Computed values

## C in Fd-3m, Ge on C's site next to a vacancy of C, charge 0, spin 1, about D3d symmetry, nucleus: Ge with 6 C at 2.02 to 2.03 Å, part of the defect, 2.02 Å from the atom with the most spin
HSE06 results
remark: the isotropic part lacks core polarization
principal ⁷³Ge hyperfine value (smallest in size): 56.1 MHz
principal ⁷³Ge hyperfine value (middle in size): 58.9 MHz
principal ⁷³Ge hyperfine value (largest in size): 58.9 MHz

## (101) facet of SiO$_{2}$ in the α-cristobalite phase capped with 4.9 OCH$_{3}$ per nm², Al atom (in C2H6Al; bonded to 2 C, and to 2 O of the surface) of reacted AlMe3 (split into C2H6Al (on O) and C2H6 (with CH3 from the slab, with no bond to the surface)), adsorption density 0.61 nm⁻²
PBEsol ΔSCF on r2SCAN+rVV10 geometries results
remark: its lab check passed, but had no case like this; its calibration, in a metal, may not carry over; other products may be lower
core-level Al 2p3/2 binding energy (from the vacuum level of the adsorbate-free surface, calibrated to one measured line): 77.71 eV

## amorphous In-Zn-O with In:Zn = 2:1, In atom (with a share of the trapped electrons; neighbours O at 2.14, 2.16, 2.21 and 2.26 Å; nearest metal In at 3.22 Å; 2.03 Å from the defect) at an O vacancy with one H 4.4 Å away (charge -1; as H on metal; the missing O was bonded to 2 In and 2 Zn; the metals nearest to the vacant site are In at 1.8 Å, In at 2.0 Å, Zn at 2.2 Å, Zn at 3.2 Å and In at 3.5 Å)
r2SCAN ΔSCF results
remark: not checked against measurements; a learned potential made the glass; the structure isn't a minimum in HSE06; it may ionize in a larger cell; metals trap two of the electrons, and in HSE06 such forms are almost never as stable as charge +1; without the cell's charged background, about 0.2 eV higher per unit of positive charge
core-level In 3d binding-energy shift (relative to its element's mean in the defect-free film): -0.40 eV

## Si(100)-(2×1), with one F on each dimer atom, etch step (*Si)2(*SiF)SnF + HF(g) → (*Si)2SnF2 + *SiHF (HF breaking the Sn-Si dimer bond; Sn in place of the reacting Si atom), 1.18 nm² cell
r2SCAN+rVV10 results
zero-point correction to the adsorption energy before reaction: 0.08 eV

## tetragonal PbTiO$_{3}$, substitutional phosphorus on the oxygen site, Wyckoff position 2c, coordinated by 2 Ti at an average distance of 1.97 Å
G0W0@r2SCAN + r2SCAN relaxation energies results
remark: an unsure finite-size correction; a charge may not be stable; the host's gap is unsure; not converged with the cell's size; not checked against measurements
transition level above valence band (+7/+6): 1.60 eV
transition level above valence band (+6/+5): 1.58 eV

## a parallel bilayer of MgCl2 sliding from AbC AbC to AbC BcA stacking, sites lettered from the bottom, anions in capitals
rev-vdW-DF2 results
remark: not checked against measurements
lattice constant (fixed at the lone layer's): 3.633 Å
peak interlayer shear stress (out of AbC AbC stacking): 204 MPa

## hydroxylated m-HfO$_{2}$($\bar{1}$11) surface (OH coverage: 2.3 nm⁻² terminal, 2.3 nm⁻² bridging), band of the O-H stretch of OH bonded to Hf (one mode per cell) at the reacting site before the step O-H* + ZrCl4 → O-ZrCl3* + HCl, cell area 1.3 nm²
rev-vdW-DF2 results
remark: not checked against measurements
infrared intensity (per cell, field normal to the surface): 12 km/mol

## α-In$_{2}$Se$_{3}$-type monolayer of Ga$_{2}$SSe$_{2}$ (S-Ga-Se-Ga-Se from the bottom), reversed form, fourfold metal above, in the cell of the polar form with fourfold metal below
PBEsol results
remark: not checked against measurements
valence band maximum relative to the vacuum above: -4.833 eV
conduction band minimum relative to the vacuum above: -3.603 eV

## HCOOH* dissociation to HCOO* + H* on CO/Mo(321) with 9.0 CO species/nm², surface cell area 1.11 nm²
harmonic transition-state theory on r2SCAN+rVV10//rev-vdW-DF2 results
remark: the same calculation in rev-vdW-DF2 missed its lab check on clean surfaces' barriers; the surface itself rearranges; the layer has a lower arrangement that the search missed; the search may have missed a lower arrangement of the layer
log10 of the forward rate constant in s⁻¹ (200 °C): 5.9
log10 of the forward rate constant in s⁻¹ (300 °C): 7.1
log10 of the forward rate constant in s⁻¹ (400 °C): 8.0

## near-interface H interstitial in nitrided SiO$_{2}$/4H-SiC on the polar faces, 4.7 Å into the 4H-SiC from interface 2, the C face, (000-1), of 4H-SiC against nitrided SiO2, bonded to 1 C at charge +1, bonded to 4 Si at charge -1
r2SCAN results
remark: one site in one model; a metastable level in HSE06; the same calculation in HSE06 missed its lab check
transition level above valence band of 4H-SiC (+1/0): 1.89 eV

## the reaction HMe-amd* → Me-amd* + H* on Al-terminated NiAl(100), HMe-amd: N,N'-dimethylacetamidine, Me-amd: N,N'-dimethylacetamidinate
rev-vdW-DF2 results
remark: this method missed its lab check
activation barrier from the adsorbed reactant: 1.06 eV
energy of the transition state relative to the gas-phase reactant: -2.13 eV

## zinc-blende Si$_{0.5}$Ge$_{0.5}$, chromium interstitial, an ordered alloy, charge +1, spin 5/2, about Td symmetry, nucleus: Si with 4 Ge at 2.40 Å, 6.07 Å from the atom with the most spin, mean of 12 alike
PBEsol on HSE06 geometries results
net spin on the atom (in its Voronoi cell): 0.009 electrons

## solid Cr(C16H22Si2) (C16H22Si2 has SMILES C[Si](C)(c1ccccc1)[Si](C)(C)c1ccccc1), molecular crystal in the Pnma structure, primitive cell containing 4 formula units
rev-vdW-DF2 results
remark: this method missed its lab check on differences between like compounds; probably too high, as the crystal has no thermal expansion or disorder; a very soft mode may overstate the entropy and pressure
sublimation entropy at 298 K and 1 bar: 227 J/(mol K)

## (10$\bar{1}$0) surface of AlN with one NH$_{2}$ group bonded to each outermost aluminum and one hydrogen atom to each outermost nitrogen, band of the rock of NH2 bonded to Al (2 modes per cell) at the reacting site before the step N-H* + Hf(NEtMe)4 → N-Hf(NEtMe)3* + HNEtMe, cell area 0.9 nm²
rev-vdW-DF2 results
remark: less sure, as it couples to atoms that were held
harmonic wavenumber (intensity-weighted mean): 729 cm-1

## the reaction CpH* → (Cp)* + H* on Si/Ti-terminated Ti5Si3(0001)
harmonic transition-state theory on optB88-vdW//rev-vdW-DF2 results
remark: the same calculation in rev-vdW-DF2 missed its lab check on barriers; the program warned about an electronic state
log10 of the forward rate constant in s⁻¹ (200 °C): 8.4
log10 of the forward rate constant in s⁻¹ (300 °C): 9.3
log10 of the forward rate constant in s⁻¹ (400 °C): 9.8
log10 of the backward rate constant in s⁻¹ (300 °C, per site at unit coverages): -3.9
log10 of the reaction probability per collision from the gas (300 °C): 0.0

## amorphous In-Ga-Zn oxide (In:Ga:Zn = 2:1:3), In atom (bonded to 6 O; 2.18 Å from the defect) at an O vacancy with one H 3.7 Å away (charge +1; as H on metal; the missing O was bonded to 3 In and 2 Zn; the metals nearest to the vacant site are Zn at 2.2 Å, In at 2.2 Å, In at 2.3 Å, In at 2.5 Å and Zn at 2.5 Å)
LAK on r2SCAN geometries results
remark: such values missed their lab check, which had only other elements; a learned potential made the glass
quadrupole coupling C_Q of ¹¹⁵In: 137 MHz